crystal  symmetry  system  functional  remark  isotropic ¹⁷⁷Hf hyperfine coupling a [MHz]  axial ¹⁷⁷Hf hyperfine coupling b (A∥ = a + 2b) [MHz]
monoclinic HfO2  P21/c  Sr on Hf's site next to W on Hf's site, charge -2, spin 1, about C1 symmetry, nucleus: Hf with 7 O at 2.04 to 2.24 Å, 3.53 Å from the atom with the most spin  r²SCAN on HSE06 geometries  hardly checked against measurements for such a metal; the isotropic part lacks core polarization  4.01  0.19